Within r²SCAN, an O atom (bonded to 3 In and 1 Zn; 3.50 Å from the defect) at an O vacancy holding two H (charge 0; as two H on metals; the missing O was bonded to 2 In and 1 Zn; nearest metals In at 2.1 Å, In at 2.1 Å, Zn at 2.2 Å, In at 3.2 Å and Zn at 3.2 Å) in amorphous InGaZnO_x (In/Ga/Zn molar ratio 5/1/3) (remark: such values missed their lab check; a learned potential made the glass) is found to have a NQCC C_Q for ¹⁷O of -0.96 MHz and a quadrupole asymmetry parameter η of 0.22.